Calculated properties

bare Si(100), with buckled dimers (p(2×2)), surface Si atom (bonded to 3 Si, and to As of the adsorbate; 0.2 Å below the adsorbate-free surface's top heavy atom) beside reacted AsH3 (split into AsH2 (on Si) and H (on Si)), coverage 0.85 per nm²
functional: PBEsol ΔSCF on r2SCAN+rVV10 geometries
remark: its lab check passed, but had no case like this; other products may be lower
core-level Si 2p3/2 binding energy (from the vacuum level of the adsorbate-free surface, calibrated to one measured line): 104.32 eV
core-level Si 2p3/2 binding-energy shift (relative to the substrate's own line): -0.02 eV